DFT results

PBEsol run on cubic PdSe2, aluminum dopant on a palladium site (AlPd), on 1 of 8 sublattice sites finished: energy of substitution = -0.4 eV
LDA run on In4Ga2PAs5 [Pmm2], neutral arsenic monovacancy (VAs) (site 4 of 5), 24-atom supercell, referenced to the pure elements (remark: doubtful: it includes the strain energy of another functional's geometry) finished: ΔE_f = 2.3 eV
N12 run on In6AlGaAs2Sb6 [Cm] finished: atomic volume = 32 Å3/atom
r²SCAN run on BeAs2 [P2_1/c], neutral arsenic interstitial (As_i), periodic cell with 48 atoms finished: calculated largest energy gap near the Fermi level = 0.622 eV, calculated ε(lowest unoccupied) − ε(highest occupied) = 0.622 eV
r²SCAN run on Zr3TiB2 [Cm] finished: compression modulus = 132 GPa
LDA (VWN) run on TeS [C2] finished: calculated energy band gap = 0.6 eV
PBEsol run on MgYAl4, (100) slab, approximately 9 Å in thickness, {11-20}-oriented in the parent hexagonal frame, cadmium in place of the outermost magnesium finished: average nearest-neighbour interatomic distance = 2.791 angstrom, thickness t measured between outermost atomic centres = 7.095 angstrom, nearest-neighbor distance between a substituted site and the rest of the film = 3.102 angstrom
r²SCAN run on Ga2Al6As5Sb3 [Cm], neutral antimony-on-arsenic antisite (SbAs) (site 4 of 5), periodic cell with 48 atoms finished: calculated largest energy gap near the Fermi level = 0.408 eV, calculated ε(lowest unoccupied) − ε(highest occupied) = 0.408 eV